BaCu2Te2 in #62, (010) slab, 6.6 Å thick film by HSE06 hybrid DFT => nearest-neighbor distance averaged over all atoms 2.725 Å, slab thickness between the outermost nuclei 4.872 Å, shortest interatomic distance 2.544 Å
211 MAX phase vanadium aluminium carbide, Br dopant on a C site, 1-in-8 replacement by DFT-LDA (remark: doubtful: it includes the strain energy of another functional's geometry) => substitution energy E_sub 5.40 eV
Ru2RhAl3 in #123, (110) slab, 8.4 Å thick film by DFT-LDA => calculated energy band gap 0.00 eV
LaSc2Ga2 in #139, (100) slab, 6.6 Å thick film by HSE06 hybrid DFT (remark: doubtful: it includes the strain energy of another functional's geometry) => E_surf 1.34 J m⁻²
BaIn3Bi in I4mm by r2SCAN meta-GGA (remark: without LO-TO splitting) => highest-frequency Γ mode without LO–TO splitting 137 1/cm
CrWB8 in #47 by HSE06 hybrid DFT => calculated energy band gap 0.00 eV
RaSrNiWO6 in #216 by DD-RSH-CAM (remark: not the ground state) => calculated widest DOS gap near the Fermi level EF 5.183 eV, calculated electronic gap between occupied and empty levels 5.183 eV, largest single-site spin moment (m_max) 1.869 Bohr magnetons
BaInP in Pnma, (100) surface, 7.6 Å film by optB88-vdW => WF 3.01 eV
beta-beryllium monoxide, Br dopant on an O site, 1-in-32 replacement by MACE-MPA-0+D3(BJ) (machine-learned potential) => substitution energy E_sub 7.61 eV
Ba2CdAsP in #46 by r2SCAN meta-GGA (remark: doubtful) => hole conductivity effective mass (directional harmonic mean) 0.554 m0
Cd7S4Se3 in #146, As dopant on a S site (site 1 of 2), 1-in-8 replacement by r2SCAN meta-GGA (remark: doubtful) => net magnetic moment of the simulation cell (spin only) 1 Bohr magnetons, largest single-site spin moment (m_max) 0.174 Bohr magnetons
MgAg2Cu in I4/mmm by DFT (PBEsol) => density of states N(E) averaged over approximately EF ± 0.2 eV 0.289 states/eV per atom, mean carrier speed at the Fermi energy 12.18 10⁵ m/s, Hill-averaged shear modulus GH 33.29 GPa, E_Hill 90.00 GPa, second-order elastic constant C11 124.7 GPa, second-order elastic constant C12 92.43 GPa
Hf2Ti6C5 in #8, neutral missing C atom (site 1 of 4), cell size N_atoms = 26 by HSE06 hybrid DFT => density of states N(E) averaged over approximately EF ± 0.4 eV 0.410 states/eV per atom
ZrNi2Si, (10-10) film, about 10 Å thick (on the ordered crystal's own axes), with Ru for the outermost Ni by N12 => WF 3.64 eV
wurtzite magnesium selenide in #186, I dopant on a Se site, 1-in-36 replacement by HSE06+SOC => calculated widest DOS gap near the Fermi level EF 3.284 eV [experiment: undoped MgSe (zinc blende, F-43m): band gap = 4.05 eV (300 K)]
LiYF4 in I41/a by r2SCAN+rVV10 => heat of formation -4.11 eV/atom
Cu2O3 in Fdd2, (110) surface, 11.2 Å film by DFT (PBEsol) => E_surf 1.30 J m⁻²
ScTeI in #59, 2D sheet, number of layers: 1 by PET-MAD-S 1.6+D3(BJ) (machine-learned potential) => cleavage energy 0.24 J m⁻²
YAgSSe in #4, (100) slab, 12.5 Å thick film by optPBE-vdW => E_surf 0.61 J m⁻²
SrNiF6 in R-3m, (11-20) surface, 3.6 Å film by DFT (PBEsol) => E_surf 0.23 J m⁻²
RhCo4 in #166, (0001) slab, 10.1 Å thick film by MACE-MPA-0 (machine-learned potential) => E_surf 2.23 J m⁻²
Al4N3P in #36, C dopant on a N site (site 1 of 2), 1-in-18 replacement by DD-r2SCANH (remark: doubtful) => calculated widest DOS gap near the Fermi level EF 1.615 eV
ordered NaAlS0.5Se1.5 in #5, neutral O interstitial, 48 atoms per supercell, pure elements as reference by vdW-DF-cx (remark: doubtful: it includes the strain energy of another functional's geometry) => ΔEf -1.67 eV
cubic Laves phase NbCo2, vanadium dopant on a Co site, 1-in-16 replacement by DFT-LDA => substitution energy E_sub -0.26 eV